When the reaction O-H* + MoO2Cl2 → O-MoO2Cl* + HCl at a full inhibitor layer of phenylphosphonic acid (bound by PhPO3H2 + OH* → PC6H6O3* + H2O; 3.4 per nm²) on amorphous SiO2 with 4.1 OH per nm² (1.45 nm² cell, gas at 10 Pa) is calculated with transition-state theory on rev-vdW-DF2//r2SCAN+rVV10 (remark: not checked against measurements; a higher saddle may lie on the way; a surface atom is drawn up, over an unknown barrier; an unconfirmed saddle; one patch of a glass that a learned potential made; the slab has a lower form; with estimated vibrations), the log10 of the site-normalized net reaction rate in s⁻¹ at 250 °C, with competing channels neglected is -16.1, the log10 of the site-normalized net reaction rate in s⁻¹ at 400 °C, with competing channels neglected is -12.7 and the log10 of the site-normalized net reaction rate in s⁻¹ at 550 °C, with competing channels neglected is -10.5.
When hydridodimethylaluminium adsorbed on a full inhibitor layer of aniline (bound by aniline → C6H6N* + ½ H2; 5.4 per nm²), less one molecule per cell, on bare Cu(111) (1.48 nm² cell) is calculated with rev-vdW-DF2//r2SCAN+rVV10 (remark: not checked against measurements), the non-dissociative adsorption energy (negative if bound) is -0.51 eV.
We ran transition-state theory on rev-vdW-DF2//r2SCAN+rVV10 on the reaction [C6H17N2Si]* + Ru(acac)2(CO)2 → [C6H17N2Si]Ru(acac)2(CO)* + CO (Ru(acac)2(CO)2 = bis(acetylacetonato)dicarbonylruthenium) at a full inhibitor layer of bis(dimethylamino)dimethylsilane (bound by SiMe2(NMe2)2 → SiC6H17N2* + ½ H2; 1.9 per nm²) on clean Ru(0001) surface (10 Pa gas pressure, 1.57 nm² cell) (remark: not checked against measurements; from a constrained structure, not a true saddle; with estimated vibrations) and found that its log10 of the forward rate constant from the adsorbed state (s⁻¹) at 250 °C is -7.4.
When the reaction [C4H9S]* + Ru(EtCp)2 → EtCp* + [C4H9S]Ru(EtCp) (Ru(EtCp)2 = bis(ethylcyclopentadienyl)ruthenium) at a full inhibitor layer of butanethiol (bound by BuSH → C4H9S* + H*; 4.4 per nm²) on pristine NiSi(010) in the Pnma setting, where b is the smallest lattice parameter (A = 1.13 nm² per cell) is calculated with rev-vdW-DF2//r2SCAN+rVV10 (remark: not checked against measurements; from a constrained structure, not a true saddle; the slab has a lower form), the apparent activation energy relative to the separated reactants is 4.76 eV and the Ea from the adsorbed state is 5.46 eV.
We ran transition-state theory on optB88-vdW//r2SCAN+rVV10 on H2O adsorbed on a full inhibitor layer of 2,2,6,6-tetramethyl-3,5-heptanedione (enol) (bound by Hthd + OH* → C11H19O2* + H2O; 1.7 per nm²) on a-HfO₂ with a surface OH coverage of 6.7 per nm² (A = 1.19 nm² per cell) (remark: r2SCAN+rVV10 missed its lab check on layers' densities and losses; one patch of a glass that a learned potential made) and found that its Arrhenius activation energy Ea,des for desorption of the intact molecule, T = 250 °C is 1.02 eV, its lg(k_des/s⁻¹), molecular desorption, T = 150 °C is 4.7, its lg(k_des/s⁻¹), molecular desorption, T = 250 °C is 7.1, its lg(k_des/s⁻¹), molecular desorption, T = 350 °C is 8.6 and its lg(k_des/s⁻¹), molecular desorption, T = 450 °C is 9.7.
When the reaction [C4H9S]* + MoCl5 → Cl* + [C4H9S]MoCl4 at a full inhibitor layer of butanethiol (bound by BuSH → C4H9S* + ½ H2; 5.3 per nm²) on O-precovered W(110) (θ = 0.5 ML, threefold hollows, 2×1 structure) (10 Pa gas pressure, 1.70 nm² cell) is calculated with transition-state theory on rev-vdW-DF2//r2SCAN+rVV10 (remark: not checked against measurements; a higher saddle may lie on the way; an inhibitor lifts off the surface, over an unknown barrier; each molecule is taken to wait as the bound ion; from a constrained structure, not a true saddle; the adsorbed precursor is ionized, so this holds only at about one per cell; with estimated vibrations), the log10 of the site-normalized net reaction rate in s⁻¹ at 250 °C, with competing channels neglected is -7.5, the log10 of the site-normalized net reaction rate in s⁻¹ at 400 °C, with competing channels neglected is -6.0 and the log10 of the site-normalized net reaction rate in s⁻¹ at 550 °C, with competing channels neglected is -5.0.
When tetrakis(ethylmethylamido)hafnium adsorbed on H/O/TiN(111) with a full O layer on the next-layer N sites and an H:O ratio of 1:3, H sitting on O (A = 1.62 nm² per cell) is calculated with optB88-vdW//r2SCAN+rVV10 (remark: not checked against measurements), the non-dissociative adsorption energy (negative if bound) is -1.43 eV.
When the reaction Si3H8 → SiH2(SiH3)* + SiH3* on bare Ge(100) slab with buckled Ge–Ge dimers in p(2×2) periodicity (10 Pa gas pressure, 1.28 nm² cell) is calculated with transition-state theory on optB88-vdW//r2SCAN+rVV10 (remark: r2SCAN+rVV10 missed its lab check on sticking probabilities; a lower path may exist; with estimated vibrations), the log10 of the site-normalized net reaction rate in s⁻¹ at 150 °C, with competing channels neglected is -4.6, the log10 of the site-normalized net reaction rate in s⁻¹ at 250 °C, with competing channels neglected is -3.9, the log10 of the site-normalized net reaction rate in s⁻¹ at 350 °C, with competing channels neglected is -3.4 and the log10 of the site-normalized net reaction rate in s⁻¹ at 450 °C, with competing channels neglected is -3.0.
When a full inhibitor layer of butanethiol (bound by BuSH → C4H9S* + H*, opening a bond of the surface) on Si₀.₅Ge₀.₅(100) whose mixed Si-Ge dimers bear OH on Si and H on Ge, on alternating sides of the row (surface cell area 1.22 nm², 1.6 molecules nm⁻²) is calculated with HSE06-D3(BJ)//r2SCAN+rVV10 (remark: r2SCAN+rVV10 missed its lab check on layers' densities and losses; one more molecule would fit; this layer may not form), the mean ΔE_rxn per molecule is -1.01 eV.
When the reaction C4H10O3P* + H2 → BuPO3H2 + H* at a full inhibitor layer of butylphosphonic acid (bound by BuPO3H2 → PC4H10O3* + H*; 3.8 per nm²) on clean C54-TiSi₂(001) (A = 1.57 nm² per cell) is calculated with optB88-vdW//r2SCAN+rVV10 (remark: r2SCAN+rVV10 missed its lab check on layers' densities and losses; the slab has a lower form), the ΔE, separated reactants → adsorbed products is 0.68 eV, the ΔE_rxn (separated reactants → separated products) is 3.91 eV, the reaction energy including product desorption, relative to the separated reactants, with the surface annealed is 3.31 eV and the reaction energy for desorption of the gaseous product is 3.23 eV.
When MoO2Cl2 adsorbed on a full inhibitor layer of benzenethiol (bound by PhSH → C6H5S* + ½ H2; 2.0 per nm²), less one molecule per cell, on bare Mo(110) (1.54 nm² cell, gas at 10 Pa) is calculated with transition-state theory on rev-vdW-DF2//r2SCAN+rVV10 (remark: not checked against measurements; with estimated vibrations), the common logarithm of the fraction of sites occupied by the intact molecule at equilibrium at 400 °C, disregarding reactions is 0.0.
When GeCl4 adsorbed on H/Si(110) (1 H on each first-layer Si) (A = 1.25 nm² per cell) is calculated with r2SCAN+rVV10 (remark: not checked against measurements), the non-dissociative adsorption energy (negative if bound) is -0.31 eV.